Computed values

trigonal Br2SnTeTl2 (space group P3m1, no. 156) by DFT (r2SCAN) → formation energy -0.70 eV/atom
hexagonal ordered Ba0.5Sr0.5RuO3 (space group P6_3/mmc, no. 194) by DFT (r2SCAN) → formation energy -2.01 eV/atom
orthorhombic CdMnO4V (space group Imma, no. 74) by r2SCAN+U → formation energy -2.02 eV/atom
cubic GaMn2S4 (space group Fd-3m, no. 227) by DFT (r2SCAN) → formation energy -0.91 eV/atom